A (111) slab of B32 LiZn (10.5 Å film) was studied in LDA, where its work function φ equals 2.92 eV.

A (010) slab of orthorhombic PbSi2Ge3 (Imm2) (6.1 Å film) was studied in r²SCAN, where its work function φ equals 4.97 eV.

A (010) slab of orthorhombic CaZn3Se4 (Amm2) (5.1 Å film) was studied in PBE, where its work function φ equals 5.15 eV.

Within r²SCAN+rVV10, a (110) slab of CsCl-type TiRu (8.6 Å film) is found to have a work function φ of 4.74 eV.